Calculated properties

AlInTlAgF6 in F-43m, no. 216 / AM05 (remark: doubtful: the cell and its end members may not have kept one structure) / energy of mixing from AgTl2AlF6 and AgIn2AlF6 in the Fm-3m structure -0.063 meV/atom
TlMgNaF4 in I4mm, no. 107 / DFT-HSE06 / calculated smallest direct gap 4.794 eV
Bi2YLa in R-3m, no. 166, -1% biaxial strain in the (10-10) plane / mBEEF / density of states within about 0.2 eV of the Fermi level 0.128 states/eV per atom
PdY2Ge in Amm2, no. 38 / DFT-PBEsol / bulk modulus 88 GPa
Zn2MgSeTe2 in P3m1, no. 156, +1.2% uniaxial strain along [0001] / DFT-r2SCAN / mean transverse strain -0.305 %
In2Zn3Te2 in R-3m, no. 166 / DFT-HSE06 / calculated band gap 0.0 eV
ZnSnP2 in P-4m2, +0.8% biaxial strain in the (001) plane / DFT-PBEsol / energy relative to the unstrained cell 0.902 meV/atom / mean in-plane stress, positive in tension 0.860 GPa
Zn2PtBaSi in I4mm, no. 107 / DFT-HSE06 / lowest optical phonon at the zone centre (negative if imaginary) 84.24 cm⁻¹
Heusler AlRu2Ta in Fm-3m, no. 225 / MACE-MPA-0 (machine-learned potential) / formation energy -0.7 eV/atom
AlGa3N3Sb in Cm, no. 8 / PET-MAD-S 1.6 (machine-learned potential) (remark: without LO-TO splitting) / highest zone-center phonon 589 cm-1
CaCsSbBr6 in P312, no. 149 / PET-OMAD-S (machine-learned potential) / shear modulus (Hill average) 3.72 GPa / Young's modulus (Hill average) 10.07 GPa / elastic constant C11 18.74 GPa / elastic constant C12 12.41 GPa / elastic constant C13 6.44 GPa / elastic constant C33 17.28 GPa
Sn4PbSeTe4 in I4mm, no. 107 / PET-OMAD-S (machine-learned potential) (remark: without LO-TO splitting) / highest zone-center phonon 120 cm-1
Ge3Si2 in R-3m, no. 166 / DFT (LDA) / lowest optical phonon at the zone centre (negative if imaginary) 54.27 cm⁻¹
rock-salt zirconium(III) nitride, -0.8% biaxial strain in the (110) plane / DFT-PBEsol / resistivity at 300 K 11 μΩ cm [experiment: unstrained ZrN (fcc, Fm-3m): resistivity 21 μΩ cm]
TiAl3-type Pd3V, +4.5% shear strain between [100] and [001] / MEAM (force field) / energy relative to the unstrained cell 9.263 meV/atom / shear stress 4.582 GPa
CoNi5 in P-62m / HSE03 (remark: doubtful: the run may have ended in a false, metastable or unconverged electronic or spin state) / magnetic moment 1.0 μB/atom
SnPdRh2 in I4/mmm, no. 139 / DFT (LDA) / formation energy -0.3 eV/atom
FeMnF6 in R-3, no. 148 / DFT-PBEsol (remark: not the ground state) / bulk modulus 13 GPa
TiRhCu2Al8 in P422 / optB88-vdW / volume 16 Å³/atom
Sn7C3 in Imm2, no. 44 / DFT-HSE06 / volume 22 Å³/atom
zinc tin antimonide in I-42d, no. 122, +3.6% biaxial strain in the (001) plane / DFT (LDA) / lowest optical phonon at the zone centre (negative if imaginary) 48.07 cm⁻¹
Fe2RuOsP8 in C2/m, no. 12, +2% uniaxial strain along [001], other dimensions held / r²SCAN0 / calculated band gap 2.4 eV
ZnCd2SeTe2 in I-4m2, no. 119 / PBEsol+D3 / volume 29 Å³/atom
LaAuS2 in R-3m / DFT-HSE06 / calculated smallest direct gap 3.606 eV / hole mass (harmonic mean over directions) 0.602 m_e
CaZn3Ga in I4mm / DFT-r2SCAN / formation energy -0.3 eV/atom
NbScGe in P4/nmm, no. 129 / r²SCAN+D3(BJ) / volume 19 Å³/atom
Al3ZnY2 in P63/mmc, no. 194 / DFT-r2SCAN / resistivity from phonons at 300 K (in the basal plane) 44.59 μΩ cm / resistivity from phonons at 300 K (along c) 23.94 μΩ cm / electron-phonon coupling constant λ 0.493 / electrons' mean free path at 300 K 4.508 nm
ZnHgTe2 in P-4m2, no. 115, -3% biaxial strain in the (001) plane / DFT-PBEsol (remark: without LO-TO splitting) / highest zone-center phonon 180 cm-1
TiHf2Hg in P4/mmm, no. 123 / TASK / density of states within about 0.2 eV of the Fermi level 0.949 states/eV per atom / mean Fermi velocity 2.804 10⁵ m/s
Zn4CsP2As in P4/mmm, no. 123 / DFT-r2SCAN / hole mass (harmonic mean over directions) 0.334 m_e
CuPt4 in I4/mmm, no. 139 / AM05 / volume 14 Å³/atom
ferroelectric lithium metaniobate in R3c, no. 161 / GW (G0W0 from HSE06) / calculated band gap 5.7 eV [experiment: band gap 4.0 eV (approximate)]